Relaxed structures from a DFT study of these cases:
- N on Si's site with added H near the interface of SiO2 on Si(001) (model 2)
- N on Si's site near the interface of SiO2 on Si(001) (model 2)

They can include metastable forms and reference structures, such as a clean host or a free molecule. Learned potentials proposed many of the starting structures, and made any amorphous part.

A periodic cell (H6NO84Si166, charge -1), relaxed in r2SCAN:
257
Lattice="12.1738 0 0 0 12.1738 0 0.0833 -0.0539 29.9199" pbc="T T T"
H 12.111 8.155 0.06
Si 9.052 6.912 0.191
Si 7.02 10.717 0.566
Si 4.117 5.223 0.664
O 7.841 7.891 0.672
Si 0.926 0.386 0.856
O 8.606 5.527 0.906
H 3.523 1.204 1.123
Si 10.063 2.979 1.122
O 3.884 6.774 1.065
Si 11.149 7.723 1.089
Si 4.908 1.732 1.231
Si 0.028 4.066 1.233
O 2.041 11.397 1.165
Si 10.899 11.617 1.282
O 2.985 9.069 1.896
Si 7.313 8.802 1.956
Si 6.139 0.025 2.238
Si 8.728 4.567 2.236
Si 1.128 2.307 2.332
Si 4.733 3.731 2.377
Si 3.542 7.618 2.426
Si 9.914 1.12 2.513
Si 12.048 6.041 2.469
Si 10.982 9.619 2.475
Si 2.509 10.53 2.475
Si 6.734 4.241 3.55
Si 5.584 7.965 3.528
Si 9.027 9.152 3.64
Si 4.351 11.457 3.648
Si 7.922 0.628 3.669
Si 2.958 2.971 3.703
Si 1.792 6.643 3.711
Si 10.266 5.431 3.828
Si 0.627 10.187 3.843
Si 11.64 1.779 3.909
Si 6.123 6.089 4.92
Si 3.669 1.124 5.008
Si 7.298 2.447 5.02
Si 8.488 10.953 5.048
Si 2.382 4.806 5.067
Si 9.634 7.313 5.066
Si 4.947 9.671 5.052
Si 10.96 3.63 5.177
Si 1.217 8.393 5.182
Si 0.042 12.066 5.16
Si 4.279 5.441 6.329
Si 5.477 1.787 6.385
Si 7.854 6.661 6.431
Si 3.095 9.055 6.425
Si 10.331 11.494 6.441
Si 1.884 0.518 6.459
Si 9.106 3.007 6.454
Si 0.609 4.234 6.507
Si 11.501 7.843 6.453
Si 6.718 10.302 6.454
Si 4.864 3.623 7.743
Si 9.731 1.162 7.785
Si 1.238 2.364 7.803
Si 8.498 4.842 7.805
Si 12.141 6.049 7.847
Si 3.663 7.232 7.768
Si 7.302 8.467 7.831
Si 10.939 9.671 7.816
Si 2.471 10.866 7.818
Si 6.085 12.131 7.772
Si 7.912 0.547 9.129
Si 6.67 4.218 9.146
Si 11.573 1.736 9.153
Si 3.053 3.006 9.154
Si 10.328 5.417 9.199
Si 1.827 6.668 9.161
Si 5.445 7.875 9.153
Si 9.156 9.024 9.204
Si 0.611 10.258 9.168
Si 4.279 11.522 9.167
Si 3.654 1.168 10.524
Si 7.246 2.351 10.479
Si 10.937 3.558 10.509
Si 2.425 4.839 10.511
Si 6.063 6.065 10.499
Si 4.848 9.694 10.538
Si 8.536 10.894 10.485
Si 12.191 12.081 10.529
Si 9.816 7.228 10.627
Si 1.215 8.457 10.585
Si 9.073 2.921 11.812
Si 6.698 10.356 11.825
Si 1.845 0.521 11.895
Si 5.44 1.809 11.916
Si 0.603 4.167 11.851
Si 4.261 5.426 11.879
Si 7.883 6.706 11.85
Si 3.024 9.108 11.939
Si 10.363 11.428 11.875
Si 11.674 7.779 12.093
Si 8.337 4.767 13.069
Si 9.679 1.075 13.172
Si 1.296 2.378 13.191
Si 3.71 7.271 13.229
Si 7.392 8.615 13.196
Si 6.022 12.111 13.239
Si 4.749 3.611 13.294
Si 12.137 5.792 13.442
Si 11.018 9.675 13.371
Si 2.434 10.912 13.359
Si 11.543 1.784 14.369
Si 10.062 5.374 14.435
Si 5.571 7.999 14.471
Si 7.851 0.498 14.574
Si 6.625 4.25 14.57
Si 2.935 3.147 14.704
Si 9.142 9.163 14.713
Si 4.28 11.486 14.723
N 1.048 5.577 14.84
Si 0.611 10.373 14.8
Si 2.369 6.701 15.078
Si 10.803 3.555 15.674
Si 7.335 2.398 15.842
Si 6.316 6.256 15.807
Si 3.643 1.255 15.871
Si 9.357 7.11 15.87
Si 12.114 0.185 15.967
Si 4.882 9.602 16.073
Si 8.5 11 16.145
Si 1.199 8.511 16.169
Si 0.562 4.656 16.308
O 7.824 6.686 16.471
Si 4.055 6.267 16.825
Si 9.279 2.588 17.148
Si 10.091 0.319 17.22
Si 1.752 1.017 17.223
Si 5.467 1.985 17.164
Si 11.465 7.281 17.154
O 12.206 5.843 17.343
Si 3.242 8.424 17.418
Si 6.736 10.043 17.515
O 5.208 3.453 17.832
Si 1.409 3.243 18.022
H 2.026 0.068 18.33
O 5.837 0.984 18.402
Si 4.147 4.536 18.397
O 9.028 3.399 18.578
O 11.152 7.667 18.706
O 2.771 3.767 18.764
O 10.272 10.127 18.836
O 3.177 8.752 19.027
Si 6.001 11.671 19.005
O 0.283 3.324 19.235
Si 10.616 11.644 19.311
Si 7.172 8.548 19.417
O 6.291 7.167 19.483
Si 10.275 8.695 19.562
O 8.749 8.181 19.688
O 4.592 11.243 19.69
O 4.769 5.061 19.806
O 12.157 11.747 19.848
Si 8.93 3.19 20.177
O 7.106 11.699 20.198
O 8.018 1.908 20.509
Si 5.357 6.359 20.548
Si 3.005 8.388 20.59
H 6.707 9.31 20.596
O 9.697 12.031 20.601
O 2.444 0.013 20.804
O 10.394 2.897 20.778
Si 11.998 3.049 20.757
O 1.478 7.939 20.903
O 11.077 8.942 20.942
Si 8.211 0.381 20.987
O 8.267 4.449 20.957
O 4.105 7.279 21.035
Si 3.731 11.24 21.044
Si 0.862 0.153 21.087
O 0.513 1.704 21.314
O 3.259 9.744 21.427
Si 0.082 8.137 21.703
O 0.179 4.201 21.827
O 6.237 5.855 21.826
O 11.606 6.69 21.938
Si 7.325 4.728 22.252
O 4.645 11.736 22.276
H 8.034 0.245 22.437
O 0.573 11.511 22.439
O 6.62 3.339 22.73
Si 11.985 5.407 22.818
O 0.327 8.957 23.079
O 8.201 5.218 23.539
Si 0.075 10.482 23.555
O 1.107 5.78 23.694
Si 4.621 0.029 23.813
O 4.939 1.601 23.797
O 10.68 10.796 23.804
O 10.791 5.165 23.866
Si 6.113 2.643 24.102
Si 9.4 4.773 24.546
O 3.162 11.936 24.451
O 9.492 3.165 24.729
O 5.718 11.442 24.709
O 8.199 10.627 24.805
O 7.293 1.841 24.885
O 5.539 6.386 24.935
O 0.924 10.682 24.93
O 5.503 3.791 25.046
O 3.193 5.198 25.002
O 6.287 8.9 24.952
Si 9.712 11.106 25.054
Si 1.604 5.384 25.162
O 9.636 0.542 25.282
Si 6.721 10.394 25.387
Si 8.802 1.917 25.476
Si 4.706 5.109 25.48
Si 2.386 11.039 25.536
O 0.927 3.959 25.59
Si 6.013 7.612 25.869
O 3.253 9.72 25.901
O 9.206 5.485 26.003
O 1.242 6.597 26.186
O 10.31 10.186 26.24
O 2.907 2.502 26.492
O 7.357 7.236 26.686
O 0.449 1.544 26.838
Si 1.364 2.906 26.751
O 4.835 7.92 26.932
O 6.676 10.499 27.021
O 2.2 11.8 26.951
O 8.769 2.245 27.056
O 4.711 5.149 27.099
H 3.596 2.568 27.162
Si 8.269 6.015 27.223
Si 3.702 9 27.292
O 12.006 8.484 27.495
Si 1.075 7.405 27.584
Si 11.133 9.867 27.581
Si 0.909 0.232 27.708
O 7.292 4.799 27.699
O 2.409 8.269 27.93
O 12.034 11.187 27.866
O 5.435 2.894 28.068
O 1.153 3.683 28.136
Si 5.763 4.491 28.122
O 5.513 0.276 28.278
O 4.394 10.052 28.328
Si 5.823 10.844 28.386
O 9.27 0.137 28.509
O 9.123 6.567 28.494
Si 8.873 1.709 28.561
O 0.908 6.254 28.731
O 10.008 9.777 28.77
Si 5.861 1.662 29.051
O 1.252 0.746 29.208
O 7.453 1.816 29.319
Si 1.31 4.766 29.304
O 9.885 2.618 29.428
O 5.492 5.1 29.589
Si 9.385 11.077 29.599
O 2.882 4.709 29.755

A periodic cell (H6NO84Si166, net moment 1 μB), relaxed in r2SCAN:
257
Lattice="12.1738 0 0 0 12.1738 0 0.0833 -0.0539 29.9199" pbc="T T T"
H 12.083 8.197 0.071
Si 9.033 6.973 0.232
Si 6.994 10.765 0.554
Si 4.06 5.263 0.675
O 7.815 7.957 0.679
Si 0.901 0.424 0.815
O 8.561 5.599 0.947
H 3.491 1.245 1.13
Si 10.017 3.027 1.094
O 3.8 6.811 1.069
Si 11.127 7.779 1.111
Si 4.876 1.774 1.231
Si 12.152 4.119 1.238
O 2.008 11.441 1.156
Si 10.874 11.662 1.264
O 2.936 9.121 1.9
Si 7.275 8.865 1.955
Si 6.111 0.071 2.227
Si 8.691 4.609 2.246
Si 1.092 2.352 2.302
Si 4.696 3.776 2.377
Si 3.491 7.669 2.425
Si 9.881 1.17 2.487
Si 12.011 6.091 2.482
Si 10.953 9.681 2.481
Si 2.471 10.587 2.471
Si 6.693 4.292 3.547
Si 5.54 8.023 3.512
Si 7.891 0.685 3.648
Si 8.989 9.216 3.636
Si 4.313 11.519 3.627
Si 2.913 3.028 3.687
Si 1.75 6.705 3.722
Si 10.227 5.484 3.836
Si 0.59 10.256 3.846
Si 11.605 1.835 3.883
Si 6.082 6.151 4.902
Si 3.632 1.188 4.986
Si 7.26 2.497 5.006
Si 4.895 9.737 5.027
Si 8.448 11.021 5.035
Si 2.347 4.863 5.058
Si 9.593 7.378 5.059
Si 10.929 3.68 5.168
Si 1.177 8.464 5.184
Si 12.172 12.137 5.153
Si 4.244 5.508 6.314
Si 1.851 0.596 6.433
Si 5.436 1.848 6.37
Si 9.065 3.064 6.434
Si 7.803 6.735 6.411
Si 11.455 7.926 6.448
Si 3.059 9.131 6.416
Si 6.657 10.39 6.419
Si 10.281 11.576 6.433
Si 0.573 4.305 6.495
Si 4.833 3.689 7.722
Si 3.632 7.304 7.748
Si 6.033 0.028 7.771
Si 9.668 1.232 7.789
Si 1.204 2.436 7.78
Si 8.449 4.906 7.766
Si 12.1 6.128 7.827
Si 7.234 8.563 7.778
Si 10.898 9.765 7.807
Si 2.445 10.958 7.796
Si 7.839 0.633 9.148
Si 11.532 1.818 9.118
Si 3.021 3.077 9.126
Si 6.637 4.284 9.128
Si 10.265 5.508 9.149
Si 1.792 6.755 9.133
Si 5.411 7.958 9.133
Si 9.06 9.157 9.139
Si 0.591 10.372 9.137
Si 4.236 11.594 9.179
Si 10.876 3.643 10.444
Si 12.161 0.013 10.515
Si 3.615 1.258 10.526
Si 7.179 2.441 10.513
Si 2.401 4.915 10.465
Si 6.059 6.145 10.457
Si 9.69 7.357 10.504
Si 1.2 8.573 10.534
Si 4.804 9.754 10.544
Si 8.472 10.986 10.5
Si 9.053 2.99 11.793
Si 0.533 4.293 11.757
Si 4.249 5.542 11.808
Si 7.854 6.782 11.837
Si 1.812 0.626 11.903
Si 11.518 7.982 11.865
Si 6.635 10.421 11.853
Si 10.334 11.534 11.852
Si 5.358 1.906 11.973
Si 2.991 9.171 11.968
Si 8.405 4.852 13.044
Si 1.174 2.521 13.142
Si 12.109 6.106 13.122
Si 9.676 1.16 13.171
Si 3.664 7.286 13.249
Si 7.324 8.657 13.214
Si 5.961 0.019 13.266
Si 4.741 3.817 13.317
Si 10.977 9.776 13.32
Si 2.403 11.007 13.369
Si 11.54 1.82 14.433
Si 10.206 5.411 14.366
Si 7.848 0.525 14.532
Si 1.809 6.497 14.497
Si 5.52 8.028 14.546
Si 2.755 3.458 14.623
Si 6.697 4.347 14.564
Si 9.137 9.199 14.676
Si 0.613 10.349 14.781
Si 4.19 11.69 14.778
N 1.92 4.911 15.371
Si 7.399 2.435 15.772
Si 10.888 3.624 15.755
Si 9.502 7.137 15.774
Si 6.478 6.32 15.861
Si 12.153 0.185 16.002
Si 3.56 1.584 15.964
Si 1.236 8.309 15.972
Si 4.845 9.699 16.121
Si 8.478 11.016 16.105
O 8.006 6.727 16.448
Si 0.542 4.846 16.515
Si 11.659 7.023 16.925
Si 5.576 2.09 17.142
Si 4.467 6.243 17.071
Si 10.096 0.26 17.191
Si 9.299 2.565 17.168
Si 3.267 8.286 17.3
Si 1.761 1.033 17.372
Si 6.752 10.07 17.532
O 5.642 3.524 17.931
O 1.03 4.3 17.967
H 2.213 12.079 18.224
O 5.837 0.953 18.267
O 11.448 7.276 18.547
O 8.935 3.232 18.638
Si 4.5 4.47 18.583
O 10.751 9.852 18.605
Si 1.727 3.034 18.7
O 3.277 3.457 18.886
O 3.02 8.499 18.92
Si 5.963 11.702 19.008
O 8.996 8.002 19.23
Si 10.684 11.385 19.166
Si 10.565 8.4 19.302
Si 7.444 8.52 19.302
O 6.448 7.238 19.52
O 4.502 11.344 19.626
O 12.148 11.78 19.77
O 5.042 5.026 19.999
O 1.12 2.965 20.189
Si 9.118 3.086 20.242
O 6.973 11.85 20.261
O 9.594 11.482 20.373
O 10.706 3.031 20.509
Si 3.03 8.294 20.532
H 7.321 9.325 20.538
Si 5.56 6.422 20.62
O 8.493 1.708 20.778
O 11.166 8.561 20.788
O 2.345 0.037 20.877
Si 8.33 0.12 20.998
O 4.251 7.316 20.994
O 1.584 7.757 21.023
Si 3.66 11.26 21
O 8.412 4.305 21.05
O 3.232 9.726 21.239
Si 0.752 12.095 21.163
Si 12.106 2.767 21.251
Si 0.107 7.813 21.69
O 0.101 1.256 21.806
O 11.747 6.291 21.811
O 6.494 5.965 21.871
O 0.58 10.903 22.21
O 4.587 11.696 22.243
Si 7.43 4.699 22.293
H 8.232 11.994 22.424
O 12.204 3.766 22.499
O 6.571 3.378 22.698
Si 11.999 5.269 23.026
O 0.09 8.575 23.132
Si 12.195 10.153 23.51
O 8.266 5.129 23.617
O 1.163 5.782 23.75
Si 4.602 -0.001 23.782
O 4.971 1.565 23.774
O 10.69 10.696 23.777
Si 6.136 2.628 24.07
O 10.811 5.375 24.1
O 3.135 11.904 24.411
Si 9.447 4.769 24.669
O 5.703 11.397 24.66
O 7.386 1.851 24.767
O 9.633 3.16 24.778
O 0.96 10.46 24.803
O 8.199 10.638 24.794
O 5.598 6.36 24.944
O 3.252 5.168 25.017
O 6.319 8.878 24.976
Si 9.729 11.072 25.024
O 5.541 3.742 25.072
O 9.694 0.516 25.23
Si 1.675 5.39 25.216
Si 8.867 1.898 25.436
Si 6.723 10.389 25.375
Si 4.767 5.082 25.489
Si 2.36 10.958 25.462
O 0.978 3.975 25.635
Si 6.028 7.595 25.894
O 3.284 9.693 25.874
O 9.178 5.432 26.122
O 1.319 6.612 26.224
O 10.307 10.157 26.223
O 2.884 2.431 26.634
O 7.348 7.224 26.749
O 0.419 1.553 26.826
Si 1.349 2.905 26.802
O 4.829 7.904 26.933
O 2.096 11.735 26.852
O 8.734 2.205 27.016
O 6.669 10.54 27.006
O 4.75 5.16 27.105
H 3.6 2.681 27.229
Si 8.257 6.016 27.314
Si 3.708 9 27.285
O 12.005 8.495 27.503
Si 1.085 7.432 27.605
Si 11.108 9.863 27.582
Si 0.873 0.222 27.668
O 7.302 4.802 27.825
O 11.976 11.204 27.868
O 2.409 8.31 27.953
O 5.401 2.927 28.103
O 1.077 3.692 28.173
Si 5.755 4.515 28.177
O 5.474 0.301 28.271
O 4.395 10.063 28.309
Si 5.809 10.875 28.368
O 9.258 0.151 28.501
Si 8.845 1.718 28.538
O 9.133 6.611 28.545
O 0.892 6.287 28.751
O 9.976 9.783 28.767
Si 5.833 1.677 29.055
O 1.257 0.735 29.161
O 7.428 1.817 29.304
Si 1.269 4.793 29.317
O 9.841 2.657 29.401
O 5.446 5.152 29.62
Si 9.364 11.093 29.589
O 2.845 4.718 29.754

A periodic cell (H6NO84Si166, net moment 1 μB), relaxed in r2SCAN:
257
Lattice="12.1738 0 0 0 12.1738 0 0.0833 -0.0539 29.9199" pbc="T T T"
H 12.117 8.157 0.061
Si 9.052 6.915 0.19
Si 7.019 10.719 0.561
Si 4.12 5.227 0.662
O 7.842 7.895 0.674
Si 0.926 0.388 0.855
O 8.606 5.532 0.91
H 3.521 1.206 1.13
Si 10.064 2.982 1.119
O 3.891 6.778 1.067
Si 11.15 7.725 1.086
Si 4.907 1.733 1.228
Si 0.03 4.068 1.228
O 2.042 11.401 1.167
Si 10.899 11.619 1.281
O 2.985 9.071 1.898
Si 7.313 8.806 1.953
Si 6.141 0.027 2.234
Si 8.729 4.569 2.235
Si 1.127 2.309 2.33
Si 4.734 3.733 2.376
Si 3.544 7.62 2.424
Si 9.915 1.123 2.512
Si 12.048 6.043 2.465
Si 10.984 9.621 2.473
Si 2.51 10.533 2.474
Si 6.734 4.242 3.547
Si 5.586 7.968 3.527
Si 9.028 9.154 3.637
Si 4.354 11.459 3.646
Si 7.923 0.63 3.664
Si 2.959 2.973 3.7
Si 1.792 6.644 3.707
Si 10.268 5.433 3.826
Si 0.627 10.188 3.84
Si 11.641 1.781 3.907
Si 6.124 6.091 4.916
Si 3.669 1.125 5.004
Si 7.298 2.448 5.016
Si 8.489 10.955 5.043
Si 2.382 4.807 5.064
Si 9.635 7.316 5.062
Si 4.949 9.673 5.051
Si 10.96 3.631 5.174
Si 1.218 8.394 5.178
Si 0.042 12.067 5.156
Si 4.28 5.444 6.324
Si 5.478 1.787 6.38
Si 9.105 3.009 6.449
Si 7.854 6.665 6.425
Si 11.501 7.844 6.448
Si 3.096 9.056 6.42
Si 10.332 11.494 6.436
Si 1.885 0.517 6.454
Si 0.609 4.236 6.503
Si 6.721 10.304 6.451
Si 4.865 3.624 7.736
Si 9.73 1.162 7.777
Si 1.237 2.364 7.795
Si 8.496 4.846 7.797
Si 12.14 6.051 7.842
Si 3.666 7.234 7.762
Si 7.309 8.471 7.828
Si 10.938 9.671 7.813
Si 2.471 10.865 7.814
Si 6.085 12.132 7.769
Si 7.915 0.543 9.122
Si 11.573 1.735 9.143
Si 3.052 3.007 9.143
Si 6.67 4.222 9.14
Si 5.448 7.883 9.144
Si 10.323 5.423 9.19
Si 1.827 6.673 9.153
Si 9.161 9.025 9.208
Si 0.612 10.252 9.163
Si 4.279 11.518 9.163
Si 3.652 1.17 10.514
Si 7.259 2.354 10.467
Si 10.925 3.559 10.49
Si 2.425 4.841 10.497
Si 6.074 6.076 10.487
Si 4.848 9.694 10.539
Si 8.535 10.895 10.486
Si 12.18 12.075 10.517
Si 9.824 7.225 10.634
Si 1.217 8.455 10.587
Si 9.077 2.921 11.814
Si 0.589 4.179 11.821
Si 6.695 10.355 11.826
Si 1.845 0.495 11.875
Si 5.456 1.787 11.891
Si 4.258 5.457 11.854
Si 7.887 6.712 11.852
Si 3.024 9.105 11.942
Si 10.363 11.421 11.877
Si 11.689 7.767 12.106
Si 1.212 2.358 13.13
Si 8.358 4.777 13.067
Si 9.673 1.069 13.172
Si 4.839 3.649 13.226
Si 3.705 7.271 13.243
Si 7.391 8.619 13.2
Si 6.022 12.109 13.244
Si 11.016 9.666 13.372
Si 2.422 10.906 13.364
Si 12.158 5.762 13.459
Si 11.519 1.771 14.4
Si 10.073 5.383 14.448
Si 3.026 2.929 14.476
Si 5.569 8.01 14.479
Si 7.849 0.491 14.579
Si 6.657 4.266 14.584
Si 9.139 9.167 14.717
Si 4.269 11.486 14.721
Si 0.605 10.356 14.803
N 1.103 5.469 14.851
Si 2.379 6.656 15.096
Si 10.768 3.551 15.693
Si 7.333 2.393 15.839
Si 6.321 6.271 15.818
Si 3.64 1.237 15.936
Si 9.359 7.121 15.88
Si 12.098 0.16 15.983
Si 4.884 9.613 16.09
Si 1.196 8.486 16.163
Si 8.495 10.998 16.156
Si 0.513 4.653 16.33
O 7.828 6.692 16.48
Si 4.076 6.266 16.843
Si 10.077 0.314 17.241
Si 1.724 0.996 17.25
Si 5.488 1.999 17.186
Si 9.257 2.58 17.169
Si 11.455 7.29 17.167
O 12.188 5.844 17.351
Si 3.241 8.425 17.415
Si 6.738 10.045 17.532
O 5.231 3.468 17.843
Si 1.418 3.225 18.034
H 2.049 0.045 18.339
O 5.842 0.985 18.409
Si 4.161 4.538 18.421
O 8.995 3.399 18.585
O 11.156 7.682 18.714
O 2.788 3.745 18.751
O 10.253 10.133 18.85
O 3.165 8.733 19.021
Si 6.002 11.671 19.022
O 0.279 3.351 19.218
Si 10.607 11.644 19.336
Si 7.17 8.54 19.432
O 6.279 7.167 19.487
Si 10.269 8.699 19.578
O 8.747 8.169 19.688
O 4.586 11.246 19.687
O 4.763 5.06 19.831
O 12.152 11.755 19.851
Si 8.917 3.194 20.19
O 7.106 11.701 20.212
O 8.012 1.91 20.526
Si 5.354 6.364 20.569
Si 2.993 8.385 20.593
H 6.711 9.309 20.608
O 9.692 12.036 20.622
Si 11.994 3.066 20.747
O 2.44 0.017 20.794
O 10.394 2.898 20.755
O 1.467 7.938 20.899
Si 8.205 0.384 21.013
O 8.264 4.456 20.967
O 4.097 7.283 21.04
O 11.072 8.953 20.951
Si 3.724 11.244 21.047
Si 0.86 0.166 21.091
O 0.523 1.723 21.286
O 3.246 9.747 21.415
Si 0.078 8.147 21.715
O 0.17 4.223 21.807
O 6.241 5.867 21.838
O 11.596 6.706 21.953
Si 7.325 4.736 22.269
O 4.64 11.735 22.274
O 0.568 11.537 22.445
H 8.023 0.245 22.459
O 6.617 3.348 22.736
Si 11.982 5.416 22.821
O 0.339 8.979 23.076
O 8.205 5.227 23.548
Si 0.076 10.501 23.562
O 1.11 5.78 23.688
Si 4.622 0.03 23.814
O 4.94 1.602 23.787
O 10.679 10.804 23.804
O 10.793 5.158 23.866
Si 6.109 2.645 24.107
O 3.163 11.938 24.451
Si 9.402 4.774 24.555
O 9.487 3.166 24.73
O 5.721 11.441 24.703
O 8.2 10.627 24.803
O 7.289 1.841 24.886
O 5.543 6.382 24.935
O 6.287 8.899 24.948
O 0.924 10.698 24.935
O 3.192 5.205 25.002
O 5.496 3.789 25.052
Si 9.71 11.108 25.058
Si 1.604 5.387 25.162
O 9.633 0.544 25.285
Si 6.722 10.392 25.384
Si 8.798 1.918 25.48
Si 4.704 5.11 25.484
Si 2.388 11.046 25.542
O 0.925 3.962 25.587
Si 6.015 7.611 25.867
O 3.251 9.723 25.902
O 9.213 5.487 26.009
O 1.236 6.6 26.181
O 10.311 10.189 26.241
O 2.909 2.509 26.473
Si 1.366 2.908 26.745
O 7.36 7.238 26.684
O 0.45 1.547 26.838
O 4.836 7.921 26.928
O 6.674 10.5 27.019
O 2.205 11.808 26.956
O 8.761 2.248 27.059
H 3.595 2.545 27.147
O 4.71 5.152 27.103
Si 8.27 6.018 27.224
Si 3.701 8.999 27.291
O 12.006 8.486 27.496
Si 1.074 7.406 27.581
Si 11.134 9.868 27.581
Si 0.909 0.235 27.709
O 7.293 4.802 27.7
O 2.41 8.267 27.929
O 12.036 11.189 27.868
O 5.439 2.894 28.067
O 1.166 3.682 28.133
Si 5.764 4.492 28.122
O 5.511 0.276 28.279
O 4.393 10.05 28.328
Si 5.82 10.844 28.382
O 9.272 0.139 28.509
O 9.123 6.571 28.496
Si 8.871 1.709 28.562
O 0.906 6.254 28.727
O 10.011 9.778 28.772
Si 5.862 1.663 29.049
O 1.25 0.751 29.21
O 7.453 1.811 29.326
Si 1.313 4.768 29.298
O 9.883 2.62 29.429
O 5.495 5.097 29.591
Si 9.386 11.078 29.596
O 2.881 4.715 29.761
